r2SCAN+rVV10 predicts that Tl$_{2}$SrMgCl$_{6}$ (space group R$\bar{3}$, no. 148) has a cell volume per atom of 28 Å3/atom.

DFT (r2SCAN) predicts that Ba2Au5Ga5 (space group Amm2) has a cell volume per atom of 22 Å3/atom.

DFT (r2SCAN) predicts that Y3Mg3CuAuZn (space group P-6) has a cell volume per atom of 22 Å3/atom.

r2SCAN+rVV10 gives Sn$_{4}$BiSbTe$_{2}$ (space group P2/m, no. 10) a cell volume per atom of 30 Å3/atom.